Calculated properties

compound & space group & system & theory & N(E) within ~0.4 eV of E$_F$ [states/eV per atom] \\
\hline
Ca$_3$LaTi$_4$O$_{12}$ & Pm & oxygen-site sulfur (site 4 of 8), sublattice concentration 1/24 & LDA & 0.230 \\